[r2SCAN+rVV10] Mn1 S6 Si1 W1 (P-1, No. 2) (remark: the magnetic order is undecided): largest local moment = 2.81 μB, saturation magnetisation μ_0M_s = 0.00 T
[r2SCAN+U] Fe1 O4 Si1 (C2/c, No. 15): largest local moment = 3.29 μB, saturation magnetisation μ_0M_s = 0.74 T, lowest energy among non-FM spin configurations, referenced to FM = 4 meV per magnetic atom
[r2SCAN+U] Cu2 Ni2 O5 (P2/c, No. 13): largest local moment = 1.65 μB, saturation magnetisation μ_0M_s = 0.00 T, lowest energy among non-FM spin configurations, referenced to FM = -29 meV per magnetic atom
[r2SCAN meta-GGA] Co3 Ge1 (P63/mmc, No. 194) (remark: the magnetic order is undecided): largest local moment = 1.56 μB, saturation magnetisation μ_0M_s = 1.13 T, absolute value of the spin polarization at EF = 49 %, lowest energy among non-FM spin configurations, referenced to FM = 2 meV per magnetic atom
[r2SCAN+rVV10] Ti2AuZnSb3 (Aem2): largest local moment = 0.54 μB, saturation magnetisation μ_0M_s = 0.00 T, absolute value of the spin polarization at EF = 0.00 %
[r2SCAN+U] γ-Ti3O5 (C2/c, No. 15) (remark: the magnetic order is undecided): largest local moment = 0.61 μB, saturation magnetisation μ_0M_s = 0.27 T, lowest energy among non-FM spin configurations, referenced to FM = 1 meV per magnetic atom
[r2SCAN meta-GGA] Ce2 Mn1 Se4 (P21, No. 4) (remark: the magnetic order is undecided): largest local moment = 4.17 μB, saturation magnetisation μ_0M_s = 0.06 T, lowest energy among non-FM spin configurations, referenced to FM = -13 meV per magnetic atom
[r2SCAN+rVV10] Bi2 Fe1 Te5 (I4/mmm, No. 139): largest local moment = 3.40 μB, saturation magnetisation μ_0M_s = 0.00 T, absolute value of the spin polarization at EF = 0.00 %, lowest energy among non-FM spin configurations, referenced to FM = -88 meV per magnetic atom
[r2SCAN meta-GGA] Co1 Pd5 Si2 (Pmc21, No. 26): largest local moment = 1.80 μB, saturation magnetisation μ_0M_s = 0.00 T, absolute value of the spin polarization at EF = 0.00 %, lowest energy among non-FM spin configurations, referenced to FM = -13 meV per magnetic atom
[r2SCAN meta-GGA] Hf3 Mn2 Mo1 N3 (P4/nmm, No. 129) (remark: the magnetic order is undecided): largest local moment = 3.63 μB, saturation magnetisation μ_0M_s = 0.09 T, absolute value of the spin polarization at EF = 19 %
[PBE0] K4Fe3GaO8 (Cc): largest local moment = 3.75 μB, saturation magnetisation μ_0M_s = 0.00 T, lowest energy among non-FM spin configurations, referenced to FM = -147 meV per magnetic atom
[r2SCAN+U+rVV10] Nd1 Ni2 O6 Sb1 (C2/m, No. 12) (remark: 4f moments left out): largest local moment = 1.68 μB, saturation magnetisation μ_0M_s = 0.00 T, lowest energy among non-FM spin configurations, referenced to FM = -2 meV per magnetic atom
[r2SCAN meta-GGA] Ni3Pd13 (Amm2): largest local moment = 1.24 μB, saturation magnetisation μ_0M_s = 0.38 T, absolute value of the spin polarization at EF = 57 %
[r2SCAN meta-GGA] Al9 Ca4 Mn3 Y2 (P-3m1, No. 164): largest local moment = 3.98 μB, saturation magnetisation μ_0M_s = 0.00 T, absolute value of the spin polarization at EF = 0.00 %, lowest energy among non-FM spin configurations, referenced to FM = -136 meV per magnetic atom
[r2SCAN+rVV10] Co2 Zn1 (P-3m1, No. 164): largest local moment = 1.84 μB, saturation magnetisation μ_0M_s = 0.00 T, absolute value of the spin polarization at EF = 0.00 %, lowest energy among non-FM spin configurations, referenced to FM = -9.6 meV per magnetic atom
[r2SCAN meta-GGA] Al1 Be3 Mn12 Nb8 (P2/m, No. 10): largest local moment = 2.74 μB, saturation magnetisation μ_0M_s = 0.00 T, absolute value of the spin polarization at EF = 0.00 %
[r2SCAN+rVV10] Cr2 Mo2 Te5 (C2/m, No. 12) (remark: the magnetic order is undecided): largest local moment = 3.72 μB, saturation magnetisation μ_0M_s = 0.00 T, absolute value of the spin polarization at EF = 0.00 %, lowest energy among non-FM spin configurations, referenced to FM = -24 meV per magnetic atom
[r2SCAN+U] Cu4 Fe1 In8 Mn3 O20 (Pmm2, No. 25): largest local moment = 3.79 μB, saturation magnetisation μ_0M_s = 0.00 T, lowest energy among non-FM spin configurations, referenced to FM = -129 meV per magnetic atom
[r2SCAN+U] Cr2VO5 (C2/c): largest local moment = 2.37 μB, saturation magnetisation μ_0M_s = 0.03 T, lowest energy among non-FM spin configurations, referenced to FM = -34 meV per magnetic atom
[HSE06 hybrid DFT] C4 Cr3 Li2 O18 Sc3 (P-1, No. 2) (remark: the magnetic order is undecided): largest local moment = 2.38 μB, saturation magnetisation μ_0M_s = 0.00 T, lowest energy among non-FM spin configurations, referenced to FM = -99 meV per magnetic atom
[r2SCAN meta-GGA] As1 C2 Cr4 Ga1 (P63/mmc, No. 194): largest local moment = 1.97 μB, saturation magnetisation μ_0M_s = 0.01 T, absolute value of the spin polarization at EF = 56 %, lowest energy among non-FM spin configurations, referenced to FM = -118 meV per magnetic atom
[r2SCAN+U] Cr1 Na4 O12 Os1 W2 (P-1, No. 2): largest local moment = 2.31 μB, saturation magnetisation μ_0M_s = 0.00 T, lowest energy among non-FM spin configurations, referenced to FM = -94 meV per magnetic atom
[DFT (PBEsol)] Nb4 Se6 Te2 Ti1 (P63/mmc, No. 194) (remark: the magnetic order is undecided): largest local moment = 0.19 μB, saturation magnetisation μ_0M_s = 0.00 T, absolute value of the spin polarization at EF = 0.00 %, lowest energy among non-FM spin configurations, referenced to FM = -2 meV per magnetic atom
[r2SCAN meta-GGA] Al2 O6 Ru1 (Pbcn, No. 60): largest local moment = 1.17 μB, saturation magnetisation μ_0M_s = 0.28 T, absolute value of the spin polarization at EF = 100 %, lowest energy among non-FM spin configurations, referenced to FM = 6 meV per magnetic atom